Simulation summary

Si2Cl6 adsorbed on Si-terminated NbSi2(10-12) precovered with 7.8 Cl per nm², 1.53 nm² cell | rev-vdW-DF2 (remark: the surface itself rearranges; the layer rearranges into a lower form than its reference) | Cl-Si bond length of the adsorbed species 2.05 Å | d_Si–Si of the adsorbed species 2.35 Å